Calculated properties

Formula; Symmetry; Case; Theory; Remark; Result
Rb5Cd2Tl11; #38; r2SCAN-optimized geometry with lattice parameters a < c < b; DFT (PBEsol); -; "G/A (ballistic) across (001) 0.0407 ×10¹⁵ S/m²; G/A (ballistic) across (100) 0.231 ×10¹⁵ S/m²; G/A (ballistic) across (010) 0.0517 ×10¹⁵ S/m²; G/A (ballistic) across (110) 0.221 ×10¹⁵ S/m²; G/A (ballistic) across (101) 0.213 ×10¹⁵ S/m²; G/A (ballistic) across (011) 0.0447 ×10¹⁵ S/m²"
delta-Ni2Al3; -; relaxed using the r2SCAN functional; HSE06 hybrid DFT; -; "G/A (ballistic) across (0001) 0.447 ×10¹⁵ S/m²; G/A (ballistic) across (10-10) 0.594 ×10¹⁵ S/m²; G/A (ballistic) across (11-20) 0.585 ×10¹⁵ S/m²; G/A (ballistic) across (10-11) 0.566 ×10¹⁵ S/m²"
Li2AuGe; #216; relaxed using the r2SCAN functional; r²SCAN + SOC; -; "G/A (ballistic) across (001) 0.651 ×10¹⁵ S/m²; G/A (ballistic) across (110) 0.659 ×10¹⁵ S/m²; G/A (ballistic) across (111) 0.677 ×10¹⁵ S/m²"
CsCl-type ruthenium aluminide; -; relaxed using the r2SCAN functional; r²SCAN + SOC; -; "G/A (ballistic) across (001) 1.25 ×10¹⁵ S/m²; G/A (ballistic) across (110) 1.33 ×10¹⁵ S/m²; G/A (ballistic) across (111) 1.35 ×10¹⁵ S/m²"
BaCd2; Imma; r2SCAN structure, axes a < b < c; r2SCAN meta-GGA; -; G/A (ballistic) across (111) 0.262 ×10¹⁵ S/m²
ZrSi2 (zirconium disilicide); #63; -; HSE06 hybrid DFT; not checked against measurements; "G/A (ballistic) across (001) 0.372 ×10¹⁵ S/m²; G/A (ballistic) across (100) 0.331 ×10¹⁵ S/m²; G/A (ballistic) across (010) 0.205 ×10¹⁵ S/m²; G/A (ballistic) across (110) 0.327 ×10¹⁵ S/m²; G/A (ballistic) across (101) 0.344 ×10¹⁵ S/m²; G/A (ballistic) across (011) 0.367 ×10¹⁵ S/m²"
Sr3Hg2; #127; relaxed using the r2SCAN functional; r²SCAN + SOC; a lower, magnetic state may exist; "G/A (ballistic) across (001) 0.252 ×10¹⁵ S/m²; G/A (ballistic) across (100) 0.177 ×10¹⁵ S/m²; G/A (ballistic) across (110) 0.194 ×10¹⁵ S/m²; G/A (ballistic) across (101) 0.258 ×10¹⁵ S/m²; G/A (ballistic) across (111) 0.260 ×10¹⁵ S/m²"
L12 Pt3Ag; Pm-3m; -; HSE06 hybrid DFT; not checked against measurements; "G/A (ballistic) across (001) 1.03 ×10¹⁵ S/m²; G/A (ballistic) across (110) 1.03 ×10¹⁵ S/m²; G/A (ballistic) across (111) 1.01 ×10¹⁵ S/m²; orientation-averaged ballistic conductance per unit area 1.04 ×10¹⁵ S/m²"
V2C; Pbcn; r2SCAN structure, axes a < c < b; HSE06 hybrid DFT; -; "G/A (ballistic) across (001) 0.365 ×10¹⁵ S/m²; G/A (ballistic) across (100) 0.352 ×10¹⁵ S/m²; G/A (ballistic) across (010) 0.269 ×10¹⁵ S/m²; G/A (ballistic) across (110) 0.327 ×10¹⁵ S/m²; G/A (ballistic) across (101) 0.363 ×10¹⁵ S/m²; G/A (ballistic) across (011) 0.323 ×10¹⁵ S/m²"
Mg3Pt; #194; relaxed using the r2SCAN functional; r²SCAN + SOC; -; "G/A (ballistic) across (0001) 0.501 ×10¹⁵ S/m²; G/A (ballistic) across (10-10) 0.592 ×10¹⁵ S/m²; G/A (ballistic) across (11-20) 0.586 ×10¹⁵ S/m²; G/A (ballistic) across (10-11) 0.597 ×10¹⁵ S/m²"
SrSn; #63; r2SCAN-relaxed structure, c < a < b; LAK; -; G/A (ballistic) across (111) 0.192 ×10¹⁵ S/m²
LuPdIn; #189; -; r²SCAN + SOC; not checked against measurements; "G/A (ballistic) across (0001) 0.617 ×10¹⁵ S/m²; G/A (ballistic) across (10-10) 0.335 ×10¹⁵ S/m²; G/A (ballistic) across (11-20) 0.343 ×10¹⁵ S/m²; G/A (ballistic) across (10-11) 0.602 ×10¹⁵ S/m²; orientation-averaged ballistic conductance per unit area 0.479 ×10¹⁵ S/m²"